DFT results

Compound & Space group & Case & Theory & Substitution energy [eV] \\
\hline
Nb4CN2 & I-4m2 & O substituting for N (site 2 of 2), 1 in 10 & MACE-MPA-0 (machine-learned potential) & -0.75 \\